Computed values

ωB97M-V//ωB97X-D3(BJ) gives the gas-phase protolysis WCl5 + PH3 → W(PH2)Cl4 + HCl a transmission coefficient κ (Eckart tunneling, highest TS, 100 °C) of 1.4, a transmission coefficient κ (Eckart tunneling, highest TS, 200 °C) of 1.2, a transmission coefficient κ (Eckart tunneling, highest TS, 300 °C) of 1.2 and a transmission coefficient κ (Eckart tunneling, highest TS, 400 °C) of 1.1.